Calculated properties

Compound; Space group; System; Method; Remark; Result
the aqueous equilibrium [Zn(HO2)(H2O)5]⁺ ⇌ [Zn(HO2)(OH)(H2O)3] + H2O + H⁺; -; ligand, in any protonation state: peroxide; r2SCAN-D4/SMD//B3LYP-D4 with no outer waters and a literature proton hydration energy; "the same calculation in ωB97M-V/SMD missed its lab check; the method's mean absolute error on like measurements is 4.0 log units"; acidity constant pK_a at 25 °C 9.0
amorphous ZrSiO4 network; -; one He atom, single-cell bottleneck in a ring containing 3 zirconium, 2 silicon and 5 oxygen atoms, center-to-nearest-atom distance 1.99 Å in the pristine glass, closest approach 2.15 Å between He and O; transition-state theory on r2SCAN+rVV10; "this method missed its lab check on average over such films; a learned potential made the glass; uncertain by an order of magnitude or more; a real film may be far more permeable"; "cell-specific log10 permeability (mol/(m s Pa), dilute gas, T = 25 °C) -24.9; cell-specific log10 permeability (mol/(m s Pa), dilute gas, T = 200 °C) -20.6; cell-specific log10 permeability (mol/(m s Pa), dilute gas, T = 400 °C) -18.5; cell-specific log10 permeability (mol/(m s Pa), dilute gas, T = 900 °C) -16.3"
the gas-phase dissociative electron attachment e⁻ + SnMe2(vinyl) → SnMe(vinyl) + CH3⁻; -; -; ωB97M-V//ωB97X-D3(BJ); not checked against measurements; thermochemical onset at 0 K 1.54 eV
NiAl (nickel monoaluminide); Pm-3m, cubic; S interstitial defect, energetically preferred site, S with 4 Ni and 2 Al neighbors; DFT-r2SCAN; -; "Bader charge on S -1.46 e; V_Bader(S) 15.9 Å3"
pair of neutral Cs and W atoms in vacuum; -; head-on impact, CM-frame energies, lowest electronic state obtained; scalar-relativistic CCSD(T); not checked against measurements; r_min at 300 eV 1.020 Å
α-quartz SiO2(10-10) with 7.6 vicinal silanols per nm²; -; "surface O atom (bonded to H and Si; accepting an H bond from O, donating an H bond to O; 0.3 Å below the surface's top heavy atom; one of 5 alike)"; r2SCAN+rVV10; -; "d(O–H) 0.97 Å; d(O–Si) 1.64 Å; H-to-acceptor separation in the H bond donated to oxygen 2.20 Å; length of the hydrogen bond accepted from oxygen, measured between H and the acceptor 1.74 Å"
decomposition of surface-bound MoHO2I to surface-bound MoO2I and hydrogen adatom on Mo(110); -; -; harmonic transition-state theory on rev-vdW-DF2; "this method missed its lab check on barriers; a bond is so stretched that an adsorbate may be little more than its pieces"; lg(k_rev/s⁻¹) at 300 °C, site-normalised, unit coverages 7.7
rutile TiO2 supercell (8 formula units) containing 1 oxygen vacancy and 2 Al substituting for Ti; -; lowest arrangement found, (100) film at 0% biaxial strain, space group Cm, the ideal rutile cell's axes; DFT (LDA); the same calculation in PBEsol on the r2SCAN+rVV10 structure missed its lab check; "optical dielectric constant along the a axis 5.63; ion-clamped dielectric constant along b 5.64; c-axis electronic dielectric constant 6.55"
PH3 adsorbed on the fluorinated α-Al2O3(0001) surface with a bridging F density of 15.3 nm⁻²; -; molecular adsorption, coverage 0.73 nm⁻²; r2SCAN+rVV10; not checked against measurements; adsorption energy (negative if bound) -0.15 eV
neutral aqueous hydrolysis of Ge(OGeH3)(OH)2–OGeH3 (a cluster mimicking GeO2) at the Ge–O bond; -; pure water, 3 explicit water molecules added, via the associative pathway; ωB97M-V/SMD//B3LYP-D4; this method missed its lab check; "gas-phase electronic component of the free-energy barrier at 25 °C -20.6 kJ/mol; continuum solvation contribution to the Gibbs energy of activation at 25 °C 20.2 kJ/mol; ZPE correction to the activation free energy at 25 °C 12.1 kJ/mol; finite-temperature enthalpy correction to the Gibbs free energy barrier (without ZPVE) at 25 °C -5.9 kJ/mol; entropy term (-TΔS) of the free energy barrier at 25 °C 60.3 kJ/mol"
p(2×2) buckled-dimer reconstruction of clean Si(100); -; "band of the umbrella of CH3 bonded to C (mixed with the wag of CH2 bonded to C and N; 5 modes per cell) at the reacting site after the step Hf(NEtMe)4 → Hf(NEtMe)3* + NEtMe*, 1.2 nm² supercell"; r2SCAN+rVV10; "not checked against measurements; this method's intensities are noisy on Si and Ge, and weak ones by twofold or more; the product may have lower forms"; surface-normal component of the infrared intensity per cell 16 km/mol
SiO2 film on Si3N4; -; "Si dangling bond (backed by three N) (charge +1; 6.4 Å into the amorphous Si3N4 from the interface; nearest its centre are Si at 0.0 Å, N at 1.7 Å and N at 1.7 Å) in a stack"; PBEsol on HSE06 geometries; "atoms' shifts narrowly missed their lab check; one small model of the interface"; "defect-induced initial-state Si 2p binding-energy shift for one atom 2.8 Å from the defect center (higher-valued of 2 site types at that distance) 0.62 eV; defect-induced initial-state Si 2p binding-energy shift averaged over 2 atoms 2.9 Å from the defect center (lower-valued of 2 site types at that distance) 0.53 eV; defect-induced initial-state Si 2p binding-energy shift for one atom 2.9 Å from the defect center (higher-valued of 2 site types at that distance) 0.63 eV; defect-induced N 1s BE shift in the initial-state approximation (one atom, 3.0 Å from the defect center) 0.59 eV; defect-induced Si 2p BE shift in the initial-state approximation (one atom, 3.1 Å from the defect center) 1.01 eV; defect-induced Si 2p BE shift in the initial-state approximation (one atom, 3.3 Å from the defect center) 0.96 eV"
SiCl2SiCl3 adsorbed on Si-terminated tetragonal MoSi2(112) precovered with 3.2 CH per nm²; -; 1.24 nm² cell; optB88-vdW//rev-vdW-DF2; the same calculation in rev-vdW-DF2 missed its lab check on clean surfaces; "energy of formation from HCl(g), SiH4(g) and H2(g) -5.83 eV; adsorption energy difference from the bare surface (positive if weaker) -0.22 eV"
fluorine incorporated in place of oxygen in the amorphous InGaZnO4 network; -; at an O site originally bonded to Ga at 1.93 Å, Zn at 1.95 Å, Ga at 1.97 Å; DFT-r2SCAN; "a learned potential made the glass; not checked against measurements; one site in one model"; "reaction energy ΔE for V_O (charge 0) + ½F2 → filled site (charge +1) with E_F at the conduction band minimum (negative if favourable) -5.44 eV; reaction energy ΔE for V_O (charge +2) + ½F2 → filled site (charge +1) with E_F at the conduction band minimum (negative if favourable) -3.97 eV"
initially uncovered monoclinic-phase HfO2 (-111) facet following adsorption of 3.1 HF per square nanometre; -; surface unit cell of 1.31 nm²; RPBE//r2SCAN+rVV10; a rebuilt layer, which a real surface needn't reach; modification-induced vacuum level shift, measured against the potential deep inside the slab 0.38 eV
amorphous phase of In-Ga-Zn-O with 1:1:2 cation stoichiometry; -; O atom (bonded to 1 In, 1 Ga and 1 Zn at 1.86 to 2.19 Å), defect-free, melt-quenched sample 4; DFT-r2SCAN; "such values missed their lab check; a learned potential made the glass; the sign means little, as η is near 1"; "¹⁷O quadrupole coupling C_Q (eQV_zz/h) -3.14 MHz; η_Q 0.91"